DFT results

Formula & System & Functional & r(N–H) for the bond formed in the second product [Å] & Mayer bond order of the second product's new nitrogen–hydrogen bond & Partial atomic charge of nitrogen in the second product (Hirshfeld method) [e] \\
\hline
gas-phase abstraction Co(tmeda)Cl₂ + NH₂ → Co(CH₃N(CH₂)CH₂CH₂N(CH₃)CH₃)Cl₂ + NH₃ & tmeda: tetramethylethylenediamine & ωB97X-D3(BJ) & 1.01 & 1.00 & -0.33 \\